First-principles data

| compound | symmetry | case | functional | remark | result |
|---|---|---|---|---|---|
| (2 0 -1)-oriented Cu2HgS3SnTe surface | Cm | terminated by HgS2 over Sn | r²SCAN | - | workfunction 5.20 eV |
| BaGeO9Si3 | P-6c2 | aluminum substituting for silicon (Al_Si), growth conditions most conducive to defect formation | r2SCAN with HSE06 band edges | further charges may be stable | formation energy in the 0 charge state with the Fermi level at the valence band maximum 1.69 eV; formation energy in the -1 charge state with the Fermi level at the valence band maximum 3.61 eV |
| FeLa4S10Sb2 | Pbcm | pair of La_Sb and Sb_La antisite defects, charge: 0 | r²SCAN | - | formation energy of a pair of neighbouring anti-site defects 0.58 eV |
| Ba4AgAuO6 | Cmcm | O vacancy, site 8f at 0 0.27 0.61 | r2SCAN with HSE06 band edges | further charges may be stable | luminescence band width at room temperature for capture of an electron by the defect with charge +1 0.37 eV |
| V2RhC | P63/mmc | - | r²SCAN | - | formation energy -0.55 eV atom⁻¹ |
| (1 0 0)-oriented GeSbV6 surface | Pm-3 | terminated by V2Sb over V | r²SCAN | - | workfunction 4.11 eV |
| (0 1 0)-oriented Ba4MnO8Ta surface | Cmmm | terminated by Ba2O2 over MnTaO4 | r2SCAN+U | - | direction-averaged surface stress (tensile positive) 1.5 N/m |
| (1 1 0)-oriented beta-IrTi surface | Pm-3m | terminated by IrTi over IrTi | r²SCAN | - | site-projected magnetic moment of the outermost Ir atoms 0.01 μB |